Relaxed structures from a DFT study of Sc(acac)3 adsorbed on Al/Sc-terminated Al3Sc(111) precovered with 10.3 Sc per nm²

They can include metastable forms and reference structures, such as a clean host or a free molecule. Learned potentials proposed many of the starting structures, and made any amorphous part.

A slab (Al84C15H21O6Sc50), relaxed in rev-vdW-DF2 with the first 56 atoms held:
176
Lattice="15.3199 0 0 -7.66 13.2674 0 0 0 27.5" pbc="T T F"
Sc 0 0 6
Al 7.66 0 6
Al 2.736 0.948 6
Al 10.396 0.948 6
Sc 5.471 1.895 6
Al 13.131 1.895 6
Al 0.547 2.843 6
Al 8.207 2.843 6
Al 3.283 3.791 6
Sc 10.943 3.791 6
Al -1.641 4.738 6
Al 6.019 4.738 6
Sc 1.094 5.686 6
Al 8.754 5.686 6
Al -3.83 6.634 6
Al 3.83 6.634 6
Al -1.094 7.581 6
Sc 6.566 7.581 6
Al 1.641 8.529 6
Al 9.301 8.529 6
Sc -3.283 9.477 6
Al 4.377 9.477 6
Al -0.547 10.424 6
Al 7.113 10.424 6
Al -5.471 11.372 6
Sc 2.189 11.372 6
Al -2.736 12.32 6
Al 4.924 12.32 6
Al 6.019 0.316 8.364
Al 13.678 0.316 8.364
Al 1.094 1.264 8.364
Sc 8.754 1.264 8.364
Al 3.83 2.211 8.364
Al 11.49 2.211 8.364
Sc -1.094 3.159 8.364
Al 6.566 3.159 8.364
Al 1.641 4.107 8.364
Al 9.301 4.107 8.364
Sc 4.377 5.054 8.364
Al 12.037 5.054 8.364
Al -0.547 6.002 8.364
Al 7.113 6.002 8.364
Al 2.189 6.95 8.364
Sc 9.848 6.95 8.364
Al -2.736 7.897 8.364
Al 4.924 7.897 8.364
Sc 0 8.845 8.364
Al 7.66 8.845 8.364
Al -4.924 9.793 8.364
Al 2.736 9.793 8.364
Al -2.189 10.74 8.364
Sc 5.471 10.74 8.364
Al 0.547 11.688 8.364
Al 8.207 11.688 8.364
Sc -4.377 12.636 8.364
Al 3.283 12.636 8.364
Al 4.386 0.616 10.737
Sc 12.03 0.629 10.712
Al -0.516 1.544 10.74
Al 7.143 1.583 10.749
Sc 2.234 2.519 10.675
Al 4.937 3.484 10.727
Al 12.578 3.472 10.741
Al 0.036 4.433 10.725
Sc -2.197 6.317 10.733
Al 5.46 6.329 10.736
Al -4.397 8.207 10.739
Al -1.634 9.157 10.741
Al -3.843 11.062 10.737
Al 3.844 11.06 10.741
Al 1.633 12.963 10.73
Al 9.857 2.546 10.785
Sc 7.656 4.43 10.755
Al 2.725 5.385 10.758
Al 10.393 5.357 10.789
Al 0.548 7.262 10.78
Al 8.214 7.263 10.774
Sc 3.272 8.233 10.758
Al 6.008 9.183 10.777
Al 1.072 10.095 10.751
Sc 8.742 10.098 10.774
Sc -1.092 12.005 10.759
Al 6.575 12.009 10.804
Al -6.038 12.942 10.79
Al 0.624 2.812 12.935
Sc 5.498 1.89 13.023
Al 13.235 1.908 12.989
Al -1.557 4.645 12.978
Sc -3.291 9.485 13.031
Sc 2.183 11.379 13.006
Al 2.785 0.927 13.091
Al 10.341 0.967 13.082
Al 3.344 3.822 13.066
Al 5.935 4.745 13.076
Al 3.823 6.619 13.085
Al 11.399 6.659 13.079
Al -1.114 7.593 13.096
Sc 6.531 7.559 13.069
Al -5.431 11.399 13.114
Al -2.798 12.339 13.1
Al 4.899 12.347 13.111
Al 7.703 0.034 13.159
Al 8.222 2.829 13.175
Al 8.785 5.727 13.171
Al 9.288 8.493 13.205
Al 1.522 8.562 13.169
Al 4.369 9.527 13.187
Al -0.551 10.387 13.163
Al 6.975 10.426 13.204
Sc 11.012 3.784 13.261
Sc 1.105 5.673 13.251
Sc -7.62 13.241 13.386
Sc -0.777 3.104 15.233
Sc -2.308 5.996 15.325
Sc 12.049 1.08 15.432
Sc 2.158 2.62 15.431
Sc 7.461 4.53 15.462
Sc 4.348 5.16 15.463
Sc 3.19 8.144 15.464
Sc 8.699 10.258 15.464
Sc -1.217 12.034 15.472
Sc -4.415 12.651 15.487
Sc 8.81 1.23 15.556
Sc 9.969 6.935 15.607
Sc -0.284 8.735 15.614
Sc 5.203 11.003 15.627
Sc 5.447 1.911 15.935
Sc 2.128 11.407 15.917
Sc 6.557 7.795 15.995
Sc -3.281 9.354 15.951
Sc 10.608 3.893 16.389
Sc 0.776 5.699 16.395
O -0.918 6.995 16.647
O 5.119 12.799 16.732
Sc 14.769 0.376 16.798
C 10.338 0.08 16.993
C -3.397 7.329 17.016
O -0.387 4.089 17.17
O 12.301 4.909 17.207
O 11.476 2.196 17.346
C -1.953 7.848 17.274
C 3.828 12.353 17.293
H 2.225 1.844 17.392
C 1.131 2.145 17.392
C 1.022 3.654 17.366
H 1.718 12.874 17.379
C 10.203 1.521 17.487
C 11.344 5.979 17.45
H -4.105 8.081 17.48
Sc 13.267 3.037 17.876
C 0.497 1.302 18.436
H 1.587 5.485 18.54
O -0.865 1.643 18.612
C 1.507 4.365 18.625
C -1.569 8.05 18.727
C 4.047 11.989 18.748
H -0.574 8.521 18.809
H 4.798 11.184 18.843
C 9.665 1.702 18.895
H 2.522 4.029 18.878
C 10.831 5.902 18.879
H 8.701 1.181 19.003
H 9.479 2.765 19.125
H 10.296 4.953 19.072
H 10.112 6.712 19.076
H -2.294 8.711 19.228
H 3.11 11.625 19.2
H -1.536 7.092 19.281
H 4.404 12.851 19.343
H 2.22 0.496 19.436
H 0.832 4.18 19.483
H 11.656 5.978 19.615
C 1.21 0.861 19.68
H 10.362 1.298 19.657
H 0.666 0.043 20.178
H 1.317 1.684 20.417

A slab (Al84C15H21O6Sc50), relaxed in rev-vdW-DF2 with the first 56 atoms held:
176
Lattice="15.3199 0 0 -7.66 13.2674 0 0 0 27.5" pbc="T T F"
Sc 0 0 6
Al 7.66 0 6
Al 2.736 0.948 6
Al 10.396 0.948 6
Sc 5.471 1.895 6
Al 13.131 1.895 6
Al 0.547 2.843 6
Al 8.207 2.843 6
Al 3.283 3.791 6
Sc 10.943 3.791 6
Al -1.641 4.738 6
Al 6.019 4.738 6
Sc 1.094 5.686 6
Al 8.754 5.686 6
Al -3.83 6.634 6
Al 3.83 6.634 6
Al -1.094 7.581 6
Sc 6.566 7.581 6
Al 1.641 8.529 6
Al 9.301 8.529 6
Sc -3.283 9.477 6
Al 4.377 9.477 6
Al -0.547 10.424 6
Al 7.113 10.424 6
Al -5.471 11.372 6
Sc 2.189 11.372 6
Al -2.736 12.32 6
Al 4.924 12.32 6
Al 6.019 0.316 8.364
Al 13.678 0.316 8.364
Al 1.094 1.264 8.364
Sc 8.754 1.264 8.364
Al 3.83 2.211 8.364
Al 11.49 2.211 8.364
Sc -1.094 3.159 8.364
Al 6.566 3.159 8.364
Al 1.641 4.107 8.364
Al 9.301 4.107 8.364
Sc 4.377 5.054 8.364
Al 12.037 5.054 8.364
Al -0.547 6.002 8.364
Al 7.113 6.002 8.364
Al 2.189 6.95 8.364
Sc 9.848 6.95 8.364
Al -2.736 7.897 8.364
Al 4.924 7.897 8.364
Sc 0 8.845 8.364
Al 7.66 8.845 8.364
Al -4.924 9.793 8.364
Al 2.736 9.793 8.364
Al -2.189 10.74 8.364
Sc 5.471 10.74 8.364
Al 0.547 11.688 8.364
Al 8.207 11.688 8.364
Sc -4.377 12.636 8.364
Al 3.283 12.636 8.364
Al 4.372 0.639 10.734
Sc 12.03 0.634 10.739
Al -0.551 1.584 10.744
Al 12.585 3.472 10.742
Al -0.016 4.405 10.739
Al 2.752 5.369 10.738
Al 10.381 5.379 10.735
Al 0.538 7.274 10.724
Al -4.373 8.2 10.739
Sc 3.276 8.208 10.711
Al 6.048 9.127 10.742
Al -1.614 9.16 10.745
Sc 8.793 10.111 10.686
Al -3.82 11.063 10.723
Al 6.577 12.01 10.723
Al -6.018 12.961 10.746
Al 7.125 1.574 10.772
Sc 2.185 2.536 10.756
Al 9.832 2.515 10.763
Al 4.914 3.492 10.777
Sc 7.649 4.409 10.776
Sc -2.188 6.313 10.758
Al 5.479 6.325 10.802
Al 8.186 7.261 10.793
Al 1.105 10.123 10.78
Al 3.821 11.063 10.753
Sc -1.092 12.006 10.755
Al 1.649 12.944 10.8
Sc 1.078 5.686 12.993
Sc -3.259 9.489 13.022
Al 4.463 9.502 12.981
Al 7.191 10.412 12.952
Al 7.698 0.026 13.139
Sc 15.302 0.014 13.113
Al 2.725 0.912 13.11
Sc 5.449 1.862 13.063
Al 13.106 1.906 13.101
Al 0.481 2.862 13.137
Sc 10.931 3.842 13.055
Al -1.626 4.66 13.146
Al 8.779 5.723 13.107
Al 3.796 6.652 13.112
Al 11.444 6.672 13.103
Al -1.059 7.61 13.144
Al 1.593 8.535 13.076
Al 9.353 8.499 13.091
Al -5.438 11.408 13.107
Al -2.822 12.325 13.053
Al 4.972 12.28 13.059
Al 10.362 0.978 13.183
Al 8.207 2.795 13.22
Al 3.274 3.829 13.202
Al 5.877 4.738 13.179
Al -0.522 10.374 13.159
Sc 2.243 11.355 13.261
Sc 6.591 7.57 13.41
Sc 5.768 10.622 15.224
Sc 7.557 4.581 15.44
Sc -2.268 6.261 15.439
Sc 3.311 8.617 15.436
Sc -1.283 12.046 15.421
Sc 2.127 2.438 15.51
Sc 9.837 6.911 15.479
Sc 8.735 10.073 15.476
Sc -4.315 12.685 15.479
Sc 11.966 0.414 15.559
Sc 8.744 1.142 15.606
Sc -1.196 2.992 15.567
Sc 4.158 5.306 15.622
Sc 0.073 8.75 15.551
Sc 1.093 5.663 15.89
Sc -3.291 9.371 15.935
Sc 5.42 2.114 15.98
Sc 10.912 3.525 15.972
Sc 7.74 13.037 16.113
Sc 1.824 11.358 16.395
O 12.543 2.165 16.654
O 4.053 7.081 16.753
Sc 6.018 7.943 16.858
C 1.617 7.612 16.973
O 6.213 11.709 17.055
C 10.268 1.563 17.237
O 3.473 12.525 17.211
C 2.759 6.62 17.291
H 0.641 7.135 17.317
O 2.736 9.729 17.401
C 7.669 9.697 17.447
C 7.591 11.2 17.352
C 9.965 0.093 17.518
C 1.466 9.042 17.498
H 8.761 9.385 17.47
H 9.363 2.127 17.613
C 11.487 2.322 17.658
Sc 4.514 10.65 17.84
H -7.07 13.09 18.352
C 7.014 8.9 18.511
O 5.658 9.266 18.648
C 8.077 11.994 18.554
C 2.958 6.25 18.747
H 3.712 5.449 18.848
C 0.885 9.162 18.897
H -6.276 11.605 18.899
C 1.85 13.073 18.941
H -0.05 8.583 18.964
C 12.02 2.39 19.055
H 12.793 3.17 19.147
H 1.541 12.021 19.084
H 8.638 0.427 19.192
H 2.017 5.878 19.183
H 0.627 10.202 19.153
H 12.472 1.431 19.382
H 3.302 7.111 19.351
H 7.349 11.966 19.387
H 8.712 8.111 19.564
H 10.313 0.011 19.676
H 1.583 8.775 19.665
H 11.204 2.63 19.753
C 7.705 8.498 19.781
H 7.143 7.709 20.305
H 7.814 9.35 20.484

A slab (Al84C15H21O6Sc50), relaxed in rev-vdW-DF2 with the first 56 atoms held:
176
Lattice="15.3199 0 0 -7.66 13.2674 0 0 0 27.5" pbc="T T F"
Sc 0 0 6
Al 7.66 0 6
Al 2.736 0.948 6
Al 10.396 0.948 6
Sc 5.471 1.895 6
Al 13.131 1.895 6
Al 0.547 2.843 6
Al 8.207 2.843 6
Al 3.283 3.791 6
Sc 10.943 3.791 6
Al -1.641 4.738 6
Al 6.019 4.738 6
Sc 1.094 5.686 6
Al 8.754 5.686 6
Al -3.83 6.634 6
Al 3.83 6.634 6
Al -1.094 7.581 6
Sc 6.566 7.581 6
Al 1.641 8.529 6
Al 9.301 8.529 6
Sc -3.283 9.477 6
Al 4.377 9.477 6
Al -0.547 10.424 6
Al 7.113 10.424 6
Al -5.471 11.372 6
Sc 2.189 11.372 6
Al -2.736 12.32 6
Al 4.924 12.32 6
Al 6.019 0.316 8.364
Al 13.678 0.316 8.364
Al 1.094 1.264 8.364
Sc 8.754 1.264 8.364
Al 3.83 2.211 8.364
Al 11.49 2.211 8.364
Sc -1.094 3.159 8.364
Al 6.566 3.159 8.364
Al 1.641 4.107 8.364
Al 9.301 4.107 8.364
Sc 4.377 5.054 8.364
Al 12.037 5.054 8.364
Al -0.547 6.002 8.364
Al 7.113 6.002 8.364
Al 2.189 6.95 8.364
Sc 9.848 6.95 8.364
Al -2.736 7.897 8.364
Al 4.924 7.897 8.364
Sc 0 8.845 8.364
Al 7.66 8.845 8.364
Al -4.924 9.793 8.364
Al 2.736 9.793 8.364
Al -2.189 10.74 8.364
Sc 5.471 10.74 8.364
Al 0.547 11.688 8.364
Al 8.207 11.688 8.364
Sc -4.377 12.636 8.364
Al 3.283 12.636 8.364
Al 4.364 0.612 10.727
Sc 12.029 0.648 10.744
Al 7.13 1.578 10.725
Al 9.841 2.519 10.726
Al 4.929 3.492 10.729
Al 2.751 5.373 10.746
Al 5.478 6.305 10.738
Al 8.23 7.248 10.715
Al 0.535 7.272 10.741
Sc 3.278 8.203 10.749
Al 5.992 9.157 10.703
Al 1.082 10.104 10.737
Sc 8.734 10.102 10.735
Al -3.822 11.043 10.728
Sc -1.087 12.001 10.741
Al 6.555 12.047 10.742
Al 1.633 12.957 10.733
Al -0.524 1.574 10.799
Sc 2.209 2.548 10.751
Al 12.614 3.478 10.753
Al -0.003 4.411 10.776
Sc 7.669 4.417 10.754
Al 10.406 5.385 10.776
Sc -2.183 6.308 10.803
Al -4.363 8.208 10.772
Al -1.659 9.153 10.796
Al 3.838 11.054 10.752
Al -6.041 12.976 10.766
Al 6.908 10.451 12.931
Sc 5.473 1.909 12.975
Sc 10.963 3.718 13.03
Sc 6.614 7.582 12.988
Al 9.317 8.445 13.012
Sc 2.137 11.371 13.039
Al -5.438 11.452 12.956
Al 7.672 0.065 13.144
Al 2.784 0.884 13.109
Al 10.331 0.932 13.096
Al 13.209 1.952 13.099
Sc 1.125 5.743 13.056
Al 8.824 5.707 13.143
Al 3.9 6.578 13.14
Al 1.603 8.558 13.06
Al -2.732 12.336 13.068
Al 4.864 12.278 13.113
Al 8.209 2.842 13.165
Al 0.618 2.867 13.201
Al 3.321 3.814 13.198
Al 6.018 4.737 13.167
Al -1.082 7.638 13.189
Sc -3.348 9.508 13.232
Al 4.373 9.492 13.176
Al -0.555 10.384 13.167
Al -1.597 4.694 13.26
Al 11.449 6.602 13.324
Sc 7.628 13.246 13.342
Sc 8.537 10.212 15.069
Sc 12.056 0.701 15.41
Sc -4.314 12.154 15.436
Sc 8.865 1.319 15.51
Sc -0.964 2.942 15.54
Sc 3.186 8.14 15.457
Sc 0.238 8.82 15.51
Sc 5.612 10.803 15.52
Sc -1.094 12.081 15.541
Sc 2.432 2.243 15.621
Sc 7.78 4.582 15.608
Sc 4.422 5.068 15.578
Sc -2.089 6.381 15.658
Sc 9.653 7.341 15.666
Sc 6.313 7.715 15.844
Sc 5.502 1.868 15.864
Sc 11.002 4.15 15.901
Sc 1.188 5.384 15.962
Sc 2.356 11.469 15.961
Sc -2.844 9.419 16.332
Sc -7.072 12.818 16.613
O 2.518 0.423 16.714
O 9.408 5.477 16.654
O 8.327 8.901 16.73
C -2.677 13.199 16.959
C 6.932 9.419 17.135
O -4.434 8.255 17.218
H 5.935 0.434 17.329
C 3.811 0.9 17.257
C 11.731 5.94 17.317
C 6.947 10.902 17.389
O -3.75 11.055 17.356
C -3.284 7.424 17.532
C -2.498 11.772 17.481
H 5.87 11.19 17.634
C 10.457 5.241 17.656
H -2.768 5.393 17.847
Sc -5.511 10.078 17.823
H 6.336 7.457 18.049
C 6.514 8.54 18.308
H 14.909 0.312 18.436
C 7.926 11.441 18.397
C 3.587 1.258 18.713
H 5.572 8.911 18.732
H 2.807 2.032 18.812
C -2.798 7.757 18.934
C -1.935 11.659 18.887
C 9.906 5.084 19.038
H -2.497 8.815 19.042
H -1.028 12.278 18.977
H 9.106 4.326 19.066
H 7.288 8.525 19.092
H -1.637 10.629 19.136
C 7.488 12.703 19.107
H 4.513 1.657 19.157
H -1.915 7.153 19.188
O 8.597 10.542 19.244
H 3.27 0.381 19.31
H 9.484 6.031 19.435
H -2.662 12.006 19.647
H 10.705 4.765 19.724
H -3.585 7.563 19.691
H 6.536 12.555 19.651
H -7.059 13.033 19.814
